First-principles data

Within TASK, an O vacancy near the interface of amorphous SiO2 on monolayer MoS2 (5.1 Å into the amorphous SiO2 from interface 1, at a site bonded to 2 Si) (remark: one site in one model; one charge is only metastable; the same calculation in HSE06 missed its lab check) is found to have a trap energy above the valence band of 1L MoS$_2$, +1/0 transition of -0.86 eV.